First-principles data

amorphous gallium zinc oxide with an atomic Ga:Zn ratio of 1:5, Zn atom (bonded to 4 O; 3.80 Å from the defect) at an O vacancy holding one H (charge -1; as H on metal; the missing O was bonded to 1 Ga and 2 Zn; nearest metals Ga at 1.5 Å, Zn at 1.5 Å, Zn at 1.9 Å, Zn at 3.1 Å and Zn at 3.2 Å) by DFT (r2SCAN) (remark: such values missed their lab check; a learned potential made the glass; it may ionize in a larger cell; metals trap two of the electrons, and in HSE06 such forms are almost never as stable as charge +1) -> ⁶⁷Zn NMR quadrupolar coupling parameter C_Q -19.3 MHz, quadrupole asymmetry parameter η 0.76
amorphous indium zinc oxide with an atomic In:Zn ratio of 1:5, Zn atom (bonded to 4 O; 3.21 Å from the defect) at an O vacancy holding one H (charge -1; as H on metal; the missing O was bonded to 4 Zn; nearest metals Zn at 1.7 Å, Zn at 1.8 Å, Zn at 1.9 Å, Zn at 2.1 Å and Zn at 3.2 Å) by HSE06 on r2SCAN geometries (remark: such values missed their lab check; a learned potential made the glass; it may ionize in a larger cell; metals trap two of the electrons, and in HSE06 such forms are almost never as stable as charge +1) -> ⁶⁷Zn NMR quadrupolar coupling parameter C_Q 30.4 MHz
amorphous gallium zinc oxide with an atomic Ga:Zn ratio of 1:2, Zn atom (bonded to 5 O at 1.96 to 2.19 Å), defect-free, melt-quenched sample 3 by HSE06 on r2SCAN geometries (remark: such values missed their lab check; a learned potential made the glass) -> ⁶⁷Zn NMR quadrupolar coupling parameter C_Q 12.2 MHz